First-principles data

[HSE06 on r2SCAN geometries] amorphous InGaZnO4, O atom (bonded to 1 Ga and 2 Zn; 3.90 Å from the defect) at an O vacancy (charge +2; the missing O was bonded to 2 In and 1 Zn; nearest metals Zn at 2.1 Å, In at 2.2 Å, In at 2.4 Å, Ga at 3.1 Å and Ga at 3.4 Å) (remark: such values missed their lab check; a learned potential made the glass): ¹⁷O quadrupole coupling constant (C_Q) = -2.96 MHz
[LAK on r2SCAN geometries] amorphous In-Ga-Zn oxide (In:Ga:Zn = 1:1:4), O atom (bonded to 1 In and 3 Zn; 3.70 Å from the defect) at interstitial H (charge +1; as a hydroxyl; nearest metals Zn at 2.5 Å, Zn at 2.5 Å, Zn at 2.6 Å, Zn at 2.7 Å and Ga at 3.2 Å) (remark: such values missed their lab check; a learned potential made the glass): ¹⁷O quadrupole coupling constant (C_Q) = 1.44 MHz
[DFT (r2SCAN)] amorphous InGaZnO_x (In/Ga/Zn molar ratio 2/1/1), O atom (bonded to 2 Ga and 2 Zn; 2.92 Å from the defect) at an O vacancy (charge 0; the missing O was bonded to 2 Ga and 1 Zn; nearest metals Zn at 1.5 Å, Ga at 1.6 Å, Ga at 2.3 Å, Ga at 2.5 Å and Ga at 3.4 Å) (remark: such values missed their lab check; a learned potential made the glass; the sign means little, as η is near 1): ¹⁷O quadrupole coupling constant (C_Q) = 2.27 MHz, EFG tensor asymmetry = 0.98
[LAK on r2SCAN geometries] a-In-Ga-O (cation ratio In:Ga = 3:1), O atom (bonded to 3 Ga; 3.58 Å from the defect) at interstitial H (charge -1; as a hydroxyl; nearest metals In at 2.7 Å, In at 2.7 Å, In at 2.7 Å, Ga at 2.8 Å and In at 3.2 Å) (remark: such values missed their lab check; a learned potential made the glass; metals trap two of the electrons, and in HSE06 such forms are almost never as stable as charge +1; includes a lasting rearrangement of the glass): ¹⁷O quadrupole coupling constant (C_Q) = 6.48 MHz